Simulation summary

AgGaSe2O8 (C2/m), +1.2% uniaxial strain along [001]
functional: HSE06
first-shell Ga bond distance (max.): 1.994 Å
⟨ε_⊥⟩: -0.029 %

Ti3Si (Cmcm, no. 63)
functional: LDA
mean atomic volume: 14.6 Å3/atom